DFT results

| crystal | symmetry | theory | remark | heat of formation [eV/atom] |
|---|---|---|---|---|
| ZnCu$_2$La$_2$ | Immm | PET-OMat-S (machine-learned potential) | - | -0.2 |
| Ga$_2$PtHf | Cmcm | rev-vdW-DF2 | doubtful: it includes the strain energy of another functional's geometry | -0.7 |
| ZnBe$_3$RbPAs$_2$ | Pmm2 | mBEEF | - | -0.3 |
| V2Pd3 | I4/mmm | r2SCAN meta-GGA | - | -0.2 |
| ZnCu$_2$SiS$_2$Te$_2$ | C2 | PET-OMat-S (machine-learned potential) | - | -0.3 |
| CdAg$_2$GeTe$_2$Se$_2$ | C2 | HSE06 hybrid DFT | - | -0.3 |
| Ga4As3Bi | P-43m | GAM | - | -0.2 |
| SrMgTi2SnO8 | Cm | vdW-DF-cx | doubtful: it includes the strain energy of another functional's geometry | -2.8 |
| ZnCuScMg | F-43m | PET-MAD-S 1.6 (machine-learned potential) | - | -0.3 |
| ZnSr$_2$TeO$_6$ | C2/m | SevenNet-0 (machine-learned potential) | - | -2.0 |
| Sn$_2$Pb$_3$S$_4$Se | R3m | PET-OMAD-S (machine-learned potential) | - | -0.5 |
| Co$_3$Ru$_3$TiTa | P4mm | r2SCAN meta-GGA | - | -0.1 |